With PBE, we obtain for wurtzite zinc monosulfide (starting prototype: wurtzite) a ΔE relative to P63mc (form 1) of 1.54 meV/atom.

With PET-MAD-S 1.6 (machine-learned potential), we obtain for wurtzite carborundum (starting prototype: wurtzite) a ΔE relative to P63mc (form 1) of 8.72 meV/atom.